{"formula": "Fe2SSe", "sg": "P4mm, no. 99", "case": "isolated sheet, layer count 3", "xc": "PBE", "remark": "doubtful", "workfunction [eV]": 4.3}
{"formula": "CuO (copper monoxide)", "sg": "P42/mmc, no. 131", "case": "(101) slab, film thickness 7.6 Å", "xc": "PBEsol", "workfunction [eV]": 5.4, "experimental value": "CuO (C2/c): work function 5.34 eV (photoemission)"}
{"formula": "Co2GeSi", "sg": "P21", "case": "(001) surface, 9.1 Å film", "xc": "rev-vdW-DF2", "workfunction [eV]": 4.7}
{"formula": "Co (cobalt metal)", "sg": "Fm-3m, no. 225", "case": "(110) slab, film thickness 5.0 Å", "xc": "PBE", "workfunction [eV]": 4.4, "experimental value": "Co (fcc, Fm-3m): work function 5 eV"}
{"formula": "SrFe2As2 (strontium iron arsenide)", "sg": "I4/mmm, no. 139", "case": "(101) slab, film thickness 11.3 Å", "xc": "r2SCAN", "remark": "doubtful", "workfunction [eV]": 4.4}
{"formula": "TaSnSe4", "case": "sheet", "xc": "PBEsol", "remark": "doubtful", "workfunction [eV]": 5.3}
{"formula": "Sn2GeTe6", "case": "isolated sheet", "xc": "r2SCAN", "workfunction [eV]": 5.2}
{"formula": "(110) B1 tantalum(IV) carbide surface", "case": "film thickness 6.3 Å", "xc": "LDA", "workfunction [eV]": 4.2, "experimental value": "TaC (Fm-3m): work function 3.8 eV"}
{"formula": "(001) MoAlB MAB phase surface", "sg": "Cmcm, no. 63", "case": "film thickness 4.6 Å", "xc": "PBEsol", "remark": "doubtful: the k-mesh, or the interpolation on it, may be too coarse", "workfunction [eV]": 4.4}
{"formula": "(010) TaMo4 surface", "sg": "Fmmm, no. 69", "case": "film thickness 4.5 Å", "xc": "LDA", "workfunction [eV]": 4.8}
{"formula": "(11-20) Co2Pd surface", "sg": "P-3m1, no. 164", "case": "film thickness 6.6 Å", "xc": "PBE", "workfunction [eV]": 4.5}
{"formula": "(010) Li2Ga surface", "sg": "Cmcm, no. 63", "case": "film thickness 4.7 Å", "xc": "LDA", "workfunction [eV]": 3.3}
{"formula": "(100) ZrCuSi2 surface", "sg": "P4/nmm, no. 129", "case": "film thickness 7.4 Å", "xc": "PBE", "workfunction [eV]": 4.3}
{"formula": "Ta2MoCo", "sg": "Fm-3m", "case": "(110) surface, 8.8 Å film", "xc": "PBE", "workfunction [eV]": 4.3}
{"formula": "(101) AuTl2 surface", "sg": "I4/mcm, no. 140", "case": "film thickness 6.7 Å", "xc": "PBEsol", "workfunction [eV]": 3.8}
{"formula": "(110) Ni3Sn4 surface", "sg": "C2/m, no. 12", "case": "film thickness 3.9 Å", "xc": "r2SCAN", "workfunction [eV]": 4.5}
{"formula": "(10-10) Be2Cr surface", "sg": "P63/mmc, no. 194", "case": "film thickness 7.3 Å", "xc": "PBE", "remark": "doubtful", "workfunction [eV]": 4.6}
{"formula": "NbWS4", "sg": "Pm", "case": "sheet, 1 layer", "xc": "PBE+D3(BJ)", "workfunction [eV]": 5.9}
{"formula": "Th2Ag", "case": "(101)-oriented slab, approximately 9 Å thick", "xc": "LDA", "workfunction [eV]": 3.6}
{"formula": "Hf3NbN4", "sg": "C2/m", "case": "(100) surface, 15.5 Å film", "xc": "rVV10", "workfunction [eV]": 4.3}
{"formula": "LiMoC2", "sg": "R-3m", "case": "(11-20) surface, 9.2 Å film", "xc": "LDA", "workfunction [eV]": 4.9}
{"formula": "(110) Ti2Nb5 surface", "sg": "C2/m, no. 12", "case": "film thickness 13.5 Å", "xc": "PBE", "workfunction [eV]": 4.1}
{"formula": "(100) PtNiAl2 surface", "sg": "Pmn21, no. 31", "case": "film thickness 4.1 Å", "xc": "PBEsol", "workfunction [eV]": 4.8}
{"formula": "Ag", "case": "(0001) film, about 7 Å thick", "xc": "PBEsol", "workfunction [eV]": 4.6}